At the DFT (PBEsol) level, B1 tantalum monocarbide (under an applied pressure of 4 GPa) shows an electronic DOS in a window of about ±0.2 eV centered on the Fermi energy of 0.304 states/eV per atom, an average band velocity magnitude at EF of 9.919 10⁵ m/s, an isotropic shear modulus μ (Hill approximation) of 235.6 GPa, a Hill-averaged Young's modulus of 581.3 GPa, an elastic stiffness c11 of 812.3 GPa and an elastic stiffness c12 of 140.0 GPa. Experiment gives TaC (B1, Fm-3m) at ambient pressure a C11 of 550 GPa (single crystal, neutron data) and a C12 of 150 GPa (single crystal, neutron data). Experiment gives TaC (Fm-3m) at ambient pressure a shear modulus of 221 GPa and a Young's modulus of 560 GPa.
According to rVV10, ZrIn in P4/nmm, no. 129 has an electronic DOS in a window of about ±0.2 eV centered on the Fermi energy of 1.340 states/eV per atom and an average band velocity magnitude at EF of 3.013 10⁵ m/s.
According to r2SCAN meta-GGA, SnSi7 in P3m1 (on the lattice of GeSi7) has an electronic DOS in a window of about ±0.2 eV centered on the Fermi energy of 0.089 states/eV per atom.
At the DFT (PBEsol) level, HfS (hafnium monosulfide) in P-6m2, no. 187 (in the TiS lattice) shows an electronic DOS in a window of about ±0.2 eV centered on the Fermi energy of 0.085 states/eV per atom.